Computed values

According to LAK, a (100)-oriented surface of BaSeO4 (Pnma) (9.2 Å slab) has an electron affinity (EA) of 1.85 eV.
According to GGA-PBEsol, a (11-20)-oriented surface of Cd2SeTe (P3m1) (8.8 Å slab) has an electron affinity (EA) of 3.94 eV.
At the WC level, a (11-20)-oriented surface of CsRbH2 (R-3m) (11.0 Å slab) shows an electron affinity (EA) of 0.98 eV.
At the DFT-LDA level, a sheet of WMoS2Se2 (Pm) (2 layers) (remark: doubtful) shows an electron affinity (EA) of 3.81 eV.
According to r²SCAN, a (11-20)-oriented surface of NaLaOSe (R3m) (12.0 Å slab) has an electron affinity (EA) of 2.03 eV.
When BN (cubic, F-43m) is measured, the electron affinity is -0.3 eV. At the GGA-PBE level, a (11-20)-oriented surface of wurtzite BN (12.8 Å slab) shows an electron affinity (EA) of 2.68 eV.
At the DFT-LDA level, a 2D form of Ge4NF4Cl (Cm) (1-layer slab) (remark: doubtful) shows an electron affinity (EA) of 2.32 eV.
At the HSE level, a 2D form of Zr2TiSnN4Cl4 (Fmm2) (1-layer slab) shows an electron affinity (EA) of 4.87 eV.
At the HSE06@PBE level, a 2D form of HfSSe shows an electron affinity (EA) of 4.73 eV.
In the lab, InN (P63mc) shows an electron affinity of 5.8 eV (approximate). At the revPBE+D3(BJ) level, the (110) surface of InN (F-43m) (10.6 Å film) shows an electron affinity (EA) of 4.60 eV.
At the HSE06@PBE level, a (11-20)-oriented surface of GaAl2As3 (P3m1) (4.0 Å slab) shows an electron affinity (EA) of 3.41 eV.
According to HSE, a 2D form of Pt4Tl2Bi3I3 (Cm) (1-layer slab) (remark: doubtful) has an electron affinity (EA) of 3.46 eV.
At the revPBE level, the (11-20) surface of CdZnTe2 (R3m) (9.0 Å film) shows an electron affinity (EA) of 3.55 eV.
At the PW91 level, a film, in (110) orientation, of AlN (thickness ≈ 11 Å, Sc substituted for the outermost Al) shows an electron affinity (EA) of 1.90 eV.
According to GGA-PBEsol, a sheet of MoSeS (Pm) (2 layers) (remark: doubtful) has an electron affinity (EA) of 4.03 eV.
At the GGA-PBE level, a 2D form of In6TeS2Se3 (remark: doubtful) shows an electron affinity (EA) of 4.39 eV.
According to r2SCAN+rVV10, a 2D form of TiSSe (P6_3mc) (4-layer stack) (remark: doubtful) has an electron affinity (EA) of 5.79 eV.
According to GGA-PBEsol, a 2D form of BSb has an electron affinity (EA) of 4.25 eV.
At the GGA-PBEsol level, a (11-20)-oriented surface of CuPt-ordered InAlP2 (10.1 Å slab) shows an electron affinity (EA) of 4.40 eV.
At the PBE0@PBE level, a neutral Ge vacancy in a sheet of GeSb2S4 (28-atom cell) (remark: doubtful) shows an electron affinity (EA) of 5.12 eV.
According to r²SCAN, a film, in (110) orientation, of AlAs (thickness ≈ 14 Å, P substituted for the outermost As) has an electron affinity (EA) of 4.43 eV.
According to r²SCAN, a (110)-oriented surface of antifluorite Mg2Pb (4.9 Å slab) has an electron affinity (EA) of 3.28 eV.
At the HSE06+D3(BJ) level, a sheet of W3S4Se2 (Cm) (4 layers) (remark: doubtful) shows an electron affinity (EA) of 3.21 eV.
At the HSE level, a 2D form of Ge3Bi3SbAs2Se12 (remark: doubtful) shows an electron affinity (EA) of 4.59 eV.
According to HSEsol, a (101)-oriented surface of Bi2O2Se (I4/mmm) (11.2 Å slab) has an electron affinity (EA) of 3.16 eV.
According to HSE06@PBE, the (0001) surface of lonsdaleite (C) (P63/mmc) (10.4 Å film, hydrogen-capped) has an electron affinity (EA) of 0.68 eV.
At the revPBE+D3(BJ) level, the (010) surface of lautite (CuAsS) (Pnma) (3.8 Å film) shows an electron affinity (EA) of 4.83 eV.
According to r²SCAN, a sheet of GeCr2SiTe6 (R3) (1 layer) has an electron affinity (EA) of 4.46 eV.
According to DFT-LDA, a (11-20)-oriented surface of ScZnAlO4 (R3m) (6.4 Å slab) has an electron affinity (EA) of 3.17 eV.
According to GGA-PBE, a Pb dopant on a Ga site in a sheet of AlGaCl6 (1-in-4 replacement) has an electron affinity (EA) of 6.60 eV.
At the HSE level, a (11-20)-oriented surface of CuPt-ordered GaAlAs2 (10.0 Å slab) shows an electron affinity (EA) of 4.20 eV.
At the GGA-PBE level, a film, in (001) orientation, of KI (around 11 Å in thickness) shows an electron affinity (EA) of 1.79 eV.